barium lanthanum telluride BaLa₅Te₈ (space group I4̄, tetragonal), temperature: 300; Boltzmann equation in r2SCAN+rVV10; mean ratio of phonon line width to phonon frequency at 300 K (DFT-BTE, r2SCAN): 1.80 %; coherence fraction κC/(κP + κC) at 300 K from r2SCAN BTE calculations: 17.00 %